At the ωB97X-D3(BJ) level, the gas-phase reaction Hf(CH3O)3Cp + cyclo[CH2SiH2CH2SiH2] → Hf(CH2SiH2CH2SiH2(cyclo[CHCHCHCHCH]))(CH3O)3 (second reactant: a molecular model of a carbosilane ring of two Si; surface modeled: a low-k organosilicate) shows a Hf-C distance (reacting bond in the first reactant) of 2.51 Å, a Hf-C Mayer bond order (reacting bond in the first reactant) of 1.56, a Hirshfeld charge on the Hf in the first reactant of 0.73 e, a Si-C distance (reacting bond in the second reactant) of 1.89 Å, a Si-C Mayer bond order (reacting bond in the second reactant) of 1.03 and a Hirshfeld charge on the Si at the reaction site in the second reactant of 0.34 e.